Computed values

Ba4NaAgLi2Te4F4 [I-42m, #121]; PET-MAD-S 1.6 (machine-learned potential); transverse elastic wave velocity in the polycrystal 2.006 km/s; elastic Debye temperature θ_D 225.6 K
Mg2CdHgSe4 [Cm, #8]; PBEsol; transverse elastic wave velocity in the polycrystal 1.689 km/s; elastic Debye temperature θ_D 188.2 K
Zr4CoRu3Si4 [P-1, #2]; SevenNet-l3i5 (machine-learned potential) (remark: doubtful: it relaxed to a cell whose proportions differ from the given one's by over 8%); transverse elastic wave velocity in the polycrystal 2.795 km/s; elastic Debye temperature θ_D 371.2 K
Ni7PtAl4 [Pm, #6]; EAM (force field) (remark: doubtful: it relaxed to a cell whose proportions differ from the given one's by over 8%); transverse elastic wave velocity in the polycrystal 2.024 km/s; elastic Debye temperature θ_D 289.7 K
MgZnGeO4 [Imma, #74]; SevenNet-l3i5 (machine-learned potential); transverse elastic wave velocity in the polycrystal 3.864 km/s; elastic Debye temperature θ_D 584.6 K
Gd2Pd4Si3Ge [Amm2]; SevenNet-0 (machine-learned potential); transverse elastic wave velocity in the polycrystal 2.034 km/s; elastic Debye temperature θ_D 261.4 K
ScTiHf2Pd12 [I4/mmm, #139]; SevenNet-0 (machine-learned potential); transverse elastic wave velocity in the polycrystal 1.971 km/s; elastic Debye temperature θ_D 263.2 K
ScMnGe [P4/nmm]; PBEsol; transverse elastic wave velocity in the polycrystal 3.320 km/s; elastic Debye temperature θ_D 435.8 K
Ca2ZnCdAsP [Pm]; MACE-MPA-0 (machine-learned potential); transverse elastic wave velocity in the polycrystal 2.271 km/s; elastic Debye temperature θ_D 261.4 K
ordered Sn1.5Si1.5N4 [Cc, #9]; MACE-MPA-0 (machine-learned potential); transverse elastic wave velocity in the polycrystal 3.501 km/s; elastic Debye temperature θ_D 487.8 K
ordered ZrSe0.75S0.25 [I4mm, #107]; MACE-MPA-0 (machine-learned potential); transverse elastic wave velocity in the polycrystal 2.527 km/s; elastic Debye temperature θ_D 303.8 K
ZnCd3O8 [R-3]; MACE-MPA-0 (machine-learned potential); transverse elastic wave velocity in the polycrystal 2.464 km/s; elastic Debye temperature θ_D 358.6 K
SnSiGeSe6 [C2]; PET-MAD-S 1.6+D3(BJ) (machine-learned potential); transverse elastic wave velocity in the polycrystal 1.789 km/s; elastic Debye temperature θ_D 196.1 K
Zr4Pd3PtGe4 [Pm]; MACE-MPA-0 (machine-learned potential); transverse elastic wave velocity in the polycrystal 2.856 km/s; elastic Debye temperature θ_D 366.3 K
Ga4NbVP2O16 [I-4, #82]; PET-OMAD-S (machine-learned potential); transverse elastic wave velocity in the polycrystal 2.184 km/s; elastic Debye temperature θ_D 275.2 K
Ir8Ag5Rh [Amm2]; PET-OMat-S (machine-learned potential); transverse elastic wave velocity in the polycrystal 2.205 km/s; elastic Debye temperature θ_D 293.6 K